tetragonal Rb₂AgCuCl₆ (No. 139) by DFT-r2SCAN → mean spins with what they induce (Cu) 0.26 μB
trigonal Cs₂RbI₃ (No. 164) by r²SCAN+rVV10 → electrons per atom (filled shells, Cs 5p) 6.0, band centre from the valence band top (filled shells, Cs 5p) -6.85 eV, electrons per atom (filled shells, Rb 4p) 6.0, band centre from the valence band top (filled shells, Rb 4p) -9.35 eV, electrons per atom (filled shells, I 5p) 5.8, band centre from the valence band top (filled shells, I 5p) -0.37 eV
cubic VAl₁₂ (No. 204) by DFT-r2SCAN → colour CIELAB (L*) 89, colour CIELAB (a*) 0.00, colour CIELAB (b*) 0.00, colour CIELAB (C*) 1
monoclinic Rb₂KNpCl₆ (No. 14), recoil-free γ-ray resonance absorption by neptunium-237 by DFT-r2SCAN → isomer shift against NpAl2 (Np) 30 mm/s
Cs2ZrP2 (Ibam) by r²SCAN+rVV10 shifted to the HSE06 gap → refractive index at long wavelengths 2.51, electronic permittivity 6.31, refractive index at 589 nm 2.52, birefringence at long wavelengths 0.667, birefringence at 589 nm 1.190, onset of direct absorption at 1 per μm 1.31 eV
hexagonal YGaO3 (P63cm) by DFT-r2SCAN → mean electron effective mass 0.41 m_e
tetragonal LaMnSi (No. 129) by DFT-r2SCAN → mean Bader charge (La) 1.15 e, mean Bader charge (Mn) 0.36 e, mean Bader charge (Si) -1.51 e
rhombohedral CuGeAsS (No. 160) by HSE06 + SOC → hole mass in the heaviest direction 1.2 m_e, hole density of states mass 0.92 m_e, effective density of valence states at 300 K 2.2e+19 per cm³
monoclinic CuGa₅Te₈ (No. 5) by r²SCAN+rVV10 → elastic constant (C11) 74.9 GPa, elastic constant (C12) 28.4 GPa, elastic constant (C13) 10.9 GPa, elastic constant (C22) 58.5 GPa, elastic constant (C23) 28.1 GPa, elastic constant (C33) 74.9 GPa
monoclinic Zr₅O₂N₅ (No. 8) by DFT-r2SCAN → bulk modulus 236 GPa
monoclinic CrGeS₃ (No. 11) by r²SCAN+rVV10 shifted to the HSE06 gap → calculated onset above band gap 0.89 eV, onset of direct absorption at 10 per μm 1.57 eV, direct absorption at 589 nm 12 per μm, efficiency of an ideal solar cell 0.5 μm thick by direct absorption 5.4 %
Cs4(O2)F3 (C2/c) by r²SCAN+rVV10 → energy above hull 58 meV/atom, cohesive energy 3.50 eV/atom, density 4.62 g/cm³
triclinic C₈H₈O₅ (No. 2) by r²SCAN+rVV10 → mean Bader basin volume (C) 8.4 Å³, mean Bader basin volume (H) 5.5 Å³, mean Bader basin volume (O) 16.0 Å³
tetragonal CoIr₂ (No. 139) by DFT-r2SCAN → calculated band gap 0.00 eV
hexagonal Y₃Pd₂Sn₃ (No. 189) by DFT-r2SCAN → states at the Fermi level 0.46 per eV per atom
BaAg7F12 (Im-3) by DFT-r2SCAN → density 6.04 g/cm³